Calculated properties

r2SCAN predicts that hexagonal Zr2Be3Zn (No. 194) has a volume of 13.9 Å³ per atom.
HSE06 gives orthorhombic Na2FeS2 (No. 72) a calculated Eg^dir of 2.32 eV.